First-principles data

RPBE gives W diffusion along the Σ7 (21-30)[0001] symmetric tilt grain boundary in hcp Ru (remark: the same calculation in r2SCAN missed its lab check) an energy barrier for migration along [0001] of the pair formed by W on a Ru site and a Ru vacancy of 1.36 eV, an energy barrier for migration along [4-510] of the pair formed by W on a Ru site and a Ru vacancy of 2.30 eV and a W interstitial(cy) migration barrier along [0001] of 1.27 eV.